Ir(CH3C(O)CC(CH3)O)(CO)2 on Ir(211) by rev-vdW-DF2 (remark: some starts fell apart, so it may be short-lived) -> shortest bond from adsorbate Ir to surface Ir 2.68 Å, shortest C–Ir bond length between adsorbate and surface 1.97 Å, shortest O–Ir bond length between adsorbate and surface 2.12 Å, longest carbon-carbon bond length in the adsorbate 1.51 Å, internal Ir-O bond length of the adsorbate 2.20 Å, maximum C-O bond length within the adsorbate 1.28 Å
dehydrated a-SiO2 (strained, exposed Si sites, 1.4 free OH nm⁻²), C atom (bonded to 3 H and C; 1.8 Å above the adsorbate-free surface's top heavy atom) of intact adsorbed Hf(MeCp)2Me(OMe), adsorbate coverage of 0.69 per nm² by r²SCAN ΔSCF on r²SCAN+rVV10 geometries (remark: its lab check passed, but had no case like this; one small patch, and a learned potential made the glass; the surface is metastable, as it has a lower form) -> C 1s binding energy (referenced to the vacuum level of the adsorbate-free surface, calibrated to one measured line) 290.46 eV